Simulation summary

When NiAuSn4 [P21/c] is calculated with hybrid DFT (HSE06), the near-Fermi-level density of states (DOS, window half-width ≈ 0.4 eV) is 0.349 states/eV per atom. When a neutral vacant O site (Va(O)) (next to 1 Sn and 3 Zn) in rhombohedral ordered Cd0.5Zn1.5SnO4 [R-3m] (28-atom cell, μi = μi(pure element)) is calculated with DFT (r2SCAN), the energy of formation is 3.03 eV. We ran PET-MAD-S 1.6 (machine-learned potential) on cubic Ca2NF [Fd-3m] (remark: without LO-TO splitting) and found that its highest Γ-point phonon frequency is 537 1/cm. We ran DFT (r2SCAN) on ScZr3N [Pm-3m] and found that its near-Fermi-level density of states (DOS, window half-width ≈ 0.4 eV) is 0.865 states/eV per atom. When C14 Cr2Ti is calculated with SevenNet-l3i5 (machine-learned potential), the formation energy is -0.18 eV/atom. When ZrTa2Ir2Ga2 [R-3m] is calculated with hybrid DFT (HSE06), the calculated bandgap is 0.00 eV. When the (100) surface of YNbSi [I4/mmm] (3.9 Å film) is calculated with hybrid DFT (HSE06), the WF is 3.28 eV. We ran vdW-DF2 on tetragonal ordered LaZr0.5Ti0.5Si [P-4m2] and found that its near-Fermi-level density of states (DOS, window half-width ≈ 0.4 eV) is 1.246 states/eV per atom. We ran DFT-PBEsol on the (010) surface of In4AlP2As3 [Cm] (4.2 Å film) and found that its calculated minimum direct band gap is 1.661 eV. We ran DFT (LDA) on a neutral vacant As site (Va(As)) in trigonal Al2BP2As [P3m1] (cell size N_atoms = 54) (remark: doubtful: the moment doesn't fit the electron count, so bands are partly filled on this k-mesh) and found that its total spin moment ms of the cell is 0.544 Bohr magnetons and its largest local magnetic moment (spin contribution) is 0.133 Bohr magnetons. We ran hybrid DFT (HSE06) on the (11-20) surface of rhombohedral CdS [R3m] (10.3 Å slab) and found that its calculated bandgap is 2.62 eV. Experimentally, bulk CdS (wurtzite, P63mc) has a band gap of 2.5 eV. When a sheet of InGa2Te3 [Cm] (1 layer) is calculated with HSE06+D3(BJ), the calculated minimum direct band gap is 2.120 eV and the directionally averaged hole effective mass (harmonic mean) is 0.338 m_0. We ran DFT (r2SCAN) on a sheet of NbS2 and found that its WF is 5.45 eV. When Ga at the N position (Ga(N)) in cubic CuBC4N4 [P-43m] (site fraction 1/16) is calculated with DFT (r2SCAN), the total spin moment ms of the cell is 2 Bohr magnetons and the largest local magnetic moment (spin contribution) is 0.801 Bohr magnetons. When Be at the Ga position (Be(Ga)) in tetragonal ordered In0.5Ga0.5P0.25As0.75 [P-4m2] (site fraction 1/8) is calculated with DFT-PBEsol, the energy of substitution is 0.70 eV. We ran DFT-PBEsol on a neutral vacant Ti site (Va(Ti)) (site 1 of 3) in rhombohedral Ga2Ti5C3 [R-3m] (cell size N_atoms = 40) and found that its near-Fermi-level density of states (DOS, window half-width ≈ 0.4 eV) is 0.392 states/eV per atom.